Formula, Method, Remark, Electronic reaction energy [eV], Reaction free energy with each gas at 1 bar (200 °C) [eV], Reaction free energy with each gas at 1 bar (300 °C) [eV], Reaction free energy with each gas at 1 bar (400 °C) [eV]
reaction Ru(MeCp)2(g) + 6 N2H4(g) → Ru(s) + 12 HCN(g) + 13 H2(g), RPBE//rev-vdW-DF2, "this method missed its lab check, putting depositions too far uphill", 12.01, -3.80, -6.34, -8.91
"deposition of MoSi2(s) from MoF5(g) and 13/4 SiH3N(CH3)2(g), releasing 5/4 SiF4(g), 13/4 CH3NCH2(g) and 13/2 H2(g)", RPBE//rev-vdW-DF2, "this method missed its lab check, putting depositions too far uphill", -2.66, -6.92, -7.66, -8.41